Formula & Space group & Theory & Bulk modulus [GPa] \\
\hline
BaP10 & Cmc21 & r2SCAN meta-GGA & 30 \\